{"compound": "Y2AgSe", "space_group": "Cmcm", "method": "DFT-r2SCAN", "volume [Å³ per atom]": 24.5}
{"compound": "Ir3Mg13", "space_group": "R-3c", "method": "DFT-r2SCAN", "interband ε2 (0.5 eV)": 101, "interband ε2 (0.75 eV)": 52, "interband ε2 (1 eV)": 29, "interband ε2 (1.25 eV)": 19, "interband ε2 (1.5 eV)": 13, "interband ε2 (2 eV)": 15}
{"compound": "PuPtPbO6", "space_group": "P-31c", "method": "DFT-r2SCAN", "electron density of states mass [m_e]": 37, "effective density of conduction states at 300 K [per cm³]": 5.6e+21, "distance to the next conduction band [eV]": 0.00, "hole density of states mass [m_e]": 48, "effective density of valence states at 300 K [per cm³]": 8.2e+21, "distance to the next valence band [eV]": 0.00}
{"compound": "tetragonal TiZn2O4", "expt.": "TiZn2O4 (cubic inverse spinel, Fd-3m): optical gap 3.44 eV (direct Tauc plot, phase assigned within multiphase powder, diffuse reflectance Tauc plot)", "method": "GW (G₀W₀@r2SCAN)", "theoretical band gap [eV]": 4.57}
{"compound": "C6H18N4O7S2", "space_group": "P-1", "method": "r2SCAN+rVV10", "mean Bader charge (C) [e]": 0.21, "mean Bader charge (H) [e]": 0.11, "mean Bader charge (O) [e]": -1.03, "mean Bader charge (N) [e]": -0.74, "mean Bader charge (S) [e]": 3.50}
{"compound": "Ag2Cr2O7", "space_group": "C2/m", "method": "DFT-r2SCAN", "r2SCAN gap without the coupling [eV]": 1.12}
{"compound": "Zr3Ir2CuZnAl2", "space_group": "Amm2", "system": "193Ir Mössbauer spectrum", "method": "DFT-r2SCAN", "isomer shift against Ir metal (Ir) [mm/s]": 1.88}
{"compound": "VCrS3", "space_group": "P2_1/m", "method": "DFT-r2SCAN", "electron mass (at 4° from c) [m_e]": 0.88, "electron mass (along b) [m_e]": 1.1, "electron mass (at 4° from the normal to the bc plane) [m_e]": 3.5}
{"compound": "Zn2Fe3RhO8", "space_group": "R-3m", "method": "r2SCAN+U", "shear modulus [GPa]": 67.1, "Young's modulus [GPa]": 180, "Poisson ratio": 0.34, "density [g/cm³]": 5.81, "hydrostatic bulk modulus [GPa]": 189, "universal anisotropy index": 0.27}
{"compound": "MnGeO4", "space_group": "I4_1md", "method": "DFT-HSE06", "sizes of the largest moments within atomic spheres (Mn) [μB]": 2.61}
{"compound": "RbKCu2F8", "space_group": "I-4", "method": "DFT-r2SCAN", "distance to the next valence band [eV]": 0.00}
{"compound": "LaCoRuGa2", "space_group": "I-4m2", "method": "DFT-r2SCAN", "permittivity at 633 nm (ε1)": -2.5, "permittivity at 633 nm (ε2)": 17}